DFT results

| crystal | case | functional | remark | result |
|---|---|---|---|---|
| Hf₀.₈₈Si₀.₁₂O₂ glass | - | r2SCAN+rVV10 | a learned potential made the glass; this method failed its lab check; its conductivities tend to be low | Allen-Feldman thermal conductivity (100 K) 0.392 W/(m K); Allen-Feldman thermal conductivity (150 K) 0.541 W/(m K); Allen-Feldman thermal conductivity (200 K) 0.657 W/(m K); Allen-Feldman thermal conductivity (250 K) 0.742 W/(m K); Allen-Feldman thermal conductivity (400 K) 0.882 W/(m K); Allen-Feldman thermal conductivity (500 K) 0.926 W/(m K) |
| amorphous Si67Zr17Al9Mg7 oxynitride with 28% N | - | r2SCAN+rVV10 | a learned potential made the glass; this method failed its lab check; its conductivities tend to be low | Allen-Feldman thermal conductivity at 300 K 0.940 W/(m K); thermal diffusivity at 300 K 0.453 mm²/s |
| S₅Sb₄₀Se₅₅ glass | - | r2SCAN+rVV10 | a learned potential made the glass | harmonic heat capacity (500 K) 0.263 J/(g K); harmonic heat capacity (600 K) 0.264 J/(g K) |
| SiAlOxNy glass (Si:Al = 55:45, O:N = 69:31) | - | r2SCAN+rVV10 | a learned potential made the glass; this method failed its lab check; its conductivities tend to be low | Allen-Feldman thermal conductivity (600 K) 1.53 W/(m K) |
| Ti₀.₅₈Nb₀.₁₉Al₀.₁₄La₀.₀₉O₁.₉₈ glass | - | r2SCAN+rVV10 | a learned potential made the glass; this method failed its lab check; its conductivities tend to be low | Allen-Feldman thermal conductivity (100 K) 0.467 W/(m K); Allen-Feldman thermal conductivity (150 K) 0.688 W/(m K); Allen-Feldman thermal conductivity (200 K) 0.852 W/(m K); Allen-Feldman thermal conductivity (250 K) 0.971 W/(m K); Allen-Feldman thermal conductivity (400 K) 1.17 W/(m K); Allen-Feldman thermal conductivity (500 K) 1.23 W/(m K) |
| amorphous Pb50Bi30Ba20 oxide | - | r2SCAN+rVV10 | a learned potential made the glass | density 7.60 g/cm³ |
| amorphous TiO2 | In on Ti's site, mean over sites | HSE06 | this method failed its lab check; a learned potential made the glass; the carrier often lies away from the defect | transition level above valence band (-1/-2) 3.60 eV; transition level below conduction band (-1/-2) 0.64 eV; transition level above valence band (-2/-3) 3.80 eV; transition level below conduction band (-2/-3) 0.44 eV; transition level above valence band (-1/-3) 3.70 eV; transition level below conduction band (-1/-3) 0.54 eV |
| amorphous Ta63Al24La13 oxide | - | r2SCAN+rVV10 | a learned potential made the glass; this method failed its lab check; its conductivities tend to be low | Allen-Feldman thermal conductivity (100 K) 0.356 W/(m K); Allen-Feldman thermal conductivity (150 K) 0.482 W/(m K); Allen-Feldman thermal conductivity (200 K) 0.574 W/(m K); Allen-Feldman thermal conductivity (250 K) 0.641 W/(m K); Allen-Feldman thermal conductivity (400 K) 0.756 W/(m K); Allen-Feldman thermal conductivity (500 K) 0.795 W/(m K) |
| amorphous Ge20Te50Se25S5 | - | r2SCAN+rVV10 | a learned potential made the glass; its conductivities tend to be high | Cahill-Pohl minimum thermal conductivity at 300 K 0.25 W/(m K); Cahill-Pohl minimum thermal conductivity at high temperature 0.25 W/(m K); longitudinal speed of sound 2.22 km/s; transverse speed of sound 1.22 km/s |
| amorphous As23Ag21Ge9Se47 | - | r2SCAN+rVV10 | a learned potential made the glass; this method failed its lab check; its conductivities tend to be low | Allen-Feldman thermal conductivity at 300 K 0.189 W/(m K); thermal diffusivity at 300 K 0.118 mm²/s |
| amorphous In35Sn34Zn31 oxide | - | r2SCAN | a learned potential made the glass | static dielectric constant 15.200 |
| Si₀.₆₃Zn₀.₁₉Ti₀.₁₈O₁.₈₁ glass | - | r2SCAN+rVV10 | a learned potential made the glass | mean Born charge (O) -1.78 e; mean Born charge (Si) 3.40 e; mean Born charge (Ti) 3.94 e; mean Born charge (Zn) 2.06 e |
| AlSiOxNy glass (Al:Si = 51:49, O:N = 63:37) | - | r2SCAN+rVV10 | a learned potential made the glass | mean Born charge (Al) 2.76 e; mean Born charge (N) -2.21 e; mean Born charge (O) -1.90 e; mean Born charge (Si) 3.16 e |
| amorphous Ni68Si27W5 | - | r2SCAN | a learned potential made the glass; some cells are partly ordered; this method failed its lab check | total thermal conductivity at 300 K 6.04 W/(m K); electronic thermal conductivity at 300 K 5.26 W/(m K); vibrational thermal conductivity at 300 K 0.78 W/(m K) |
| Ta₀.₃₃W₀.₃₁Ba₀.₁₉Ti₀.₁₇O₂.₂₈₅ glass | - | r2SCAN+rVV10 | a learned potential made the glass | electronic dielectric constant 3.72; static dielectric constant 15.8 |
| In₀.₅₆Ga₀.₂₄Zn₀.₂O₁.₄ glass | - | r2SCAN+rVV10 | a learned potential made the glass | electronic dielectric constant 4.22; static dielectric constant 16.9 |